{"compound": "gas-phase OsO2F fragmenting into OsOF and atomic oxygen", "method": "ωB97M-V//ωB97X-D3(BJ)", "remark": "not checked against measurements", "dissociation energy at 0 K [eV]": 5.78}
{"compound": "gas-phase PO2F fragmenting into PO2 and atomic fluorine", "method": "r2SCAN-D4//ωB97X-D3(BJ)", "remark": "not checked against measurements", "dissociation energy at 0 K [eV]": 5.03}
{"compound": "gas-phase MoSF fragmenting into MoS and atomic fluorine", "method": "CCSD(T)//ωB97X-D3(BJ)", "remark": "not checked against measurements; some of this molecule's thresholds have a large triples correction", "dissociation energy at 0 K [eV]": 5.71}
{"compound": "gas-phase TeI3 fragmenting into TeI2 and atomic iodine", "method": "CCSD(T)//ωB97X-D3(BJ)", "remark": "not checked against measurements", "dissociation energy at 0 K [eV]": 0.45}
{"compound": "cleavage of the W(OH)3–OH bond in gas-phase W(OH)4", "method": "r2SCAN-D4//ωB97X-D3(BJ)", "remark": "not checked against measurements; a ground state's spin is unsure", "dissociation energy at 0 K [eV]": 4.44}
{"compound": "the gas-phase dissociation SiPh → Si + Ph", "method": "ωB97M-V//ωB97X-D3(BJ)", "remark": "not checked against measurements", "dissociation energy at 0 K [eV]": 3.58}
{"compound": "gas-phase dissociation BCl(OEt) → B(OEt) + Cl", "method": "CCSD(T)//ωB97X-D3(BJ)", "remark": "not checked against measurements", "dissociation energy at 0 K [eV]": 3.05}
{"compound": "the gas-phase dissociation Mo(NtBu)2Br → Mo(NtBu)Br + NtBu", "method": "r2SCAN-D4//ωB97X-D3(BJ)", "remark": "not checked against measurements", "dissociation energy at 0 K [eV]": 4.42}
{"compound": "gas-phase SiHFBrI fragmenting into SiHBrI and atomic fluorine", "method": "ωB97M-V//ωB97X-D3(BJ)", "remark": "not checked against measurements", "dissociation energy at 0 K [eV]": 6.43}
{"compound": "gas-phase dissociation GaMe2(SiCl3) → GaMe(SiCl3) + CH3", "method": "B2GP-PLYP-D3(BJ)//ωB97X-D3(BJ)", "remark": "not checked against measurements", "dissociation energy at 0 K [eV]": 3.11}
{"compound": "gas-phase dissociation Ti(SMe)4 → Ti(SMe)3 + SMe", "method": "B2GP-PLYP-D3(BJ)//ωB97X-D3(BJ)", "remark": "not checked against measurements", "dissociation energy at 0 K [eV]": 3.40}
{"compound": "gas-phase dissociation SiMe3(OMe) → SiMe3 + OCH3", "method": "ωB97M-V//ωB97X-D3(BJ)", "remark": "not checked against measurements", "dissociation energy at 0 K [eV]": 5.07}
{"compound": "the gas-phase dissociation MoOFCl → MoFCl + O", "method": "PBE0-D3(BJ)//ωB97X-D3(BJ)", "remark": "not checked against measurements", "dissociation energy at 0 K [eV]": 6.51}
{"compound": "cleavage of the Ni(PF3)2–PF3 bond in gas-phase Ni(PF3)3", "method": "B2GP-PLYP-D3(BJ)//ωB97X-D3(BJ)", "remark": "not checked against measurements", "dissociation energy at 0 K [eV]": 1.80}
{"compound": "gas-phase dissociation Mg(iPr)Cl → MgCl + iPr", "method": "CCSD(T)//ωB97X-D3(BJ)", "remark": "not checked against measurements", "dissociation energy at 0 K [eV]": 2.24}
{"compound": "gas-phase CrOCl3 fragmenting into CrOCl2 and atomic chlorine", "method": "PBE0-D3(BJ)//ωB97X-D3(BJ)", "remark": "not checked against measurements", "dissociation energy at 0 K [eV]": 2.15}